Computed values

r2SCAN run on MnAs3 (No. 204) finished: formation energy per atom = -0.16 eV/atom
PBE run on K2IrCl6 (Fm-3m) finished: formation energy per atom = -1.22 eV/atom; vs experiment: formation enthalpy -1197 kJ/mol (single crystal, 298 K)
r2SCAN run on Ca2NiN2 (No. 139) finished: formation energy per atom = -0.85 eV/atom
PBE run on UPS (No. 129) finished: formation energy per atom = -1.18 eV/atom